When Eu2AlSbO7 (Imma) is calculated with r²SCAN, the fully spin-polarised energy range at the top of the valence band is 0.54 eV and the conduction band edge splitting ΔE_c between spin channels is 3.12 eV.